Simulation summary

## RaLi4Sb2 [No. 166]
PET-MAD-S 1.6 (machine-learned potential) results
formation energy: -0.86 eV/atom

## BaCF [No. 12], biaxially strained by +2.4% in the (001) plane
r2SCAN results
energy relative to the unstrained cell: 5.715 meV/atom
mean in-plane stress, positive in tension: 1.716 GPa